Calculated properties

formula; space group; system; theory; formation energy [eV/atom]; experimental value
Sc2TcCo; Fm-3m; -; r2SCAN+rVV10; -0.1; -
orthorhombic Bi2O3; Pnma; -; r2SCAN+rVV10; -1.3; Bi2O3 (P21/c): formation enthalpy -577 kJ/mol (298 K)
C14 MgCo2; P63/mmc; -; r2SCAN meta-GGA; 0.0; -
hexagonal LiBeSi; P63/mmc; -; GGA-PBEsol; 0.0; -
rock salt GeS; -; -; r2SCAN meta-GGA; -0.1; GeS (orthorhombic, Pnma): formation enthalpy -69 kJ/mol
tetragonal CuHgZnAlS4; I-4; -; r2SCAN+rVV10; -0.8; -
cubic Zr2SiN4; Fd-3m; -; r2SCAN meta-GGA; -1.3; -
orthorhombic KNiO2; Pmmn; -; r2SCAN+U; -1.2; -
orthorhombic HfTa2Sb; Cmcm; ISPIN = 1; r2SCAN meta-GGA; -0.3; -
trigonal LuAlTeO6; P312; -; r2SCAN meta-GGA; -2.6; -
cubic Mn2IrGa; F-43m; -; OFR2; -0.3; -
Rb6BaSnNb6O21; R3; -; r2SCAN meta-GGA; -2.7; -
hexagonal Zr4Al5C7; P63/mmc; -; r2SCAN+rVV10; -0.6; -
monoclinic AgAlTeS; Cc; -; r2SCAN+rVV10; -0.6; -
rhombohedral Tl2CaTe2; R-3m; -; r2SCANh; -1.0; -
Rb12Ba6O; R-3; -; r2SCAN meta-GGA; -0.2; -
rhombohedral NaBiO3; R3c; -; HSE06 hybrid DFT; -1.0; -
Ru6Ag7Ge2Si3; P4/mmm; -; r2SCAN meta-GGA; -0.2; -
tetragonal KBa4Be2Ti2B6O18ICl2; P42nm; -; r2SCAN meta-GGA; -2.9; -
orthorhombic Lu5Pb3Ge; Cmc21; -; r2SCAN meta-GGA; -0.7; -
CuAu4Sn; R3; -; r2SCAN meta-GGA; 0.0; -
monoclinic UWO6; P21/c; -; r2SCAN+U; -2.8; -
tetragonal ordered Hg0.8Zn0.2; I4/mmm; -; vdW-DF-cx; 0.1; -
NaGa4F12; Im-3; -; r2SCAN meta-GGA; -2.8; -
Rh4Pd6ZnSi5; Pm; -; r2SCAN meta-GGA; -0.7; -
orthorhombic Ta3WS8; Imm2; -; vdW-DF-cx; -1.1; -
rhombohedral Ca7Si16O39; R3; -; GGA-PBEsol; -2.9; -
triclinic Mn15FeO32(NO2); P1; -; r2SCAN+U; -1.7; -
triclinic Sr3WO6; P1; -; r2SCAN+U; -3.0; -
triclinic AgNiCoO4; P-1; -; r2SCAN meta-GGA; -1.0; -
Hg3V2O6; P-1; -; HSEsol; -1.6; -
monoclinic Mn4Ti3Ge2O18; C2/m; -; r2SCAN+U; -2.3; -